First-principles data

[r²SCAN] radium zinc niobium oxide (Ra₃ZnNb₂O₉) (#164): E_f = -2.92 eV per atom